First-principles data

PBE predicts that ZnO [No. 216] (-1% biaxial strain in the (111) plane) has a calculated minimum direct energy gap of 0.659 eV. As measured, unstrained ZnO (zinc blende, F-43m) has a band gap of 3.27 eV.
HSE06@PBE gives Al3BN4 [No. 6] (at 4 GPa) a calculated minimum direct energy gap of 5.682 eV.